{"formula": "O vacancy with added H and OH near the interface of amorphous SiO2 on amorphous InGaZnO4 (model 2)", "case": "d_int = 5.7 Å (in a-SiO2, from interface #1)", "xc": "HSE", "remark": "one site in one model", "net spin moment (charge state 0) [μB]": 0.00}
{"formula": "Si vacancy near the interface of SiO2 on 4H-SiC(11-20)", "case": "in 4H-SiC, 5.3 Å from interface 2, site coordinated by 4 C", "xc": "HSE", "remark": "one site in one model; the defect moves or rebonds away from this site", "net spin moment (charge state +2) [μB]": 0.00, "shortest distance across the vacancy, C-C (charge state +2) [Å]": 1.51}
{"formula": "an O vacancy with added NH near the interface of amorphous HfO2 on amorphous In2O3", "case": "5.4 Å into the amorphous HfO2 from interface 1", "xc": "HSE", "remark": "one site in one model; the passivant doesn't stay bonded at the defect", "net spin moment (charge state +2) [μB]": 0.00}
{"formula": "copper atom replacing zirconium in a free-standing 1T-ZrS2 monolayer", "xc": "HSE", "remark": "such sites, shapes and spins missed their lab check", "net spin moment (charge -2) [μB]": 1}